a Ga dangling bond with three N back-bonds and added NH2 near the Si3N4 interface on the polar faces of GaN (depth 0.6 Å in the GaN, Ga-polar (0001) face against Si3N4, interface 1) was studied in HISS (remark: one site in one model; the site was built around H, so may be tight; a lower structure may be missing; the passivant also bonds to other atoms; its depth differs with its charge; not checked against measurements), where its Eb (positive if bound) relative to an isolated NH2 radical at fixed charge 0 equals 4.73 eV, its ΔEb (positive if bound) relative to a free NH2 radical for EF = E_VBM(GaN) equals 1.61 eV and its binding energy relative to an isolated NH2 radical (positive if bound), EF at the middle of the GaN gap equals 3.63 eV. Within DFT-r2SCAN, an As dangling bond (backed by one As, one Ga and one In) with added NH2 near the interface of Al2O3 on As-terminated In0.5Ga0.5As(001) (in the In0.5Ga0.5As, 0.9 Å away from interface 1 with Al2O3, top (001) face, arsenic termination) (remark: one site in one model; the site was built around H, so may be tight; a lower structure may be missing; the passivant also bonds to other atoms; its depth differs with its charge; not checked against measurements) is found to have a ΔEb (positive if bound) relative to a free NH2 radical for EF = E_VBM(In0.5Ga0.5As) of 2.83 eV, a binding energy relative to an isolated NH2 radical (positive if bound), EF at the middle of the In0.5Ga0.5As gap of 2.73 eV and a binding energy relative to the gas-phase NH2 radical (positive when bound), Fermi energy at the CBM of In0.5Ga0.5As of 2.64 eV. Within HISS, a Ga dangling bond (backed by three N) with added NH2 near the interface of SiO2 on the polar faces of GaN (0.7 Å into the GaN from interface 1, the Ga face, (0001), of GaN against SiO2) (remark: one site in one model; the site was built around H, so may be tight; a lower structure may be missing; the passivant also bonds to other atoms; its depth differs with its charge; not checked against measurements) is found to have an Eb (positive if bound) relative to an isolated NH2 radical at fixed charge 0 of 4.20 eV, a ΔEb (positive if bound) relative to a free NH2 radical for EF = E_VBM(GaN) of 2.89 eV, a binding energy relative to an isolated NH2 radical (positive if bound), EF at the middle of the GaN gap of 2.74 eV and a binding energy relative to the gas-phase NH2 radical (positive when bound), Fermi energy at the CBM of GaN of 4.20 eV. Within DFT-HSE06, a Ga dangling bond with three N back-bonds and added NH2 near the SiO2 interface on the polar faces of Al0.25Ga0.75N (0.6 Å from interface 1 on the Al0.25Ga0.75N side, metal-face Al0.25Ga0.75N(0001) in contact with SiO2) (remark: one site in one model; the site was built around H, so may be tight; a lower structure may be missing; the passivant also bonds to other atoms; its depth differs with its charge; not checked against measurements) is found to have an Eb (positive if bound) relative to an isolated NH2 radical at fixed charge 0 of 3.85 eV, a ΔEb (positive if bound) relative to a free NH2 radical for EF = E_VBM(Al0.25Ga0.75N) of 2.07 eV, a binding energy relative to an isolated NH2 radical (positive if bound), EF at the middle of the Al0.25Ga0.75N gap of 2.63 eV and a binding energy relative to the gas-phase NH2 radical (positive when bound), Fermi energy at the CBM of Al0.25Ga0.75N of 3.85 eV.